First-principles data

compound; space group; case; method; theoretical Eg [eV]
RbScTe2; R-3m; (11-20) surface, 4.3 Å film; HSE; 2.7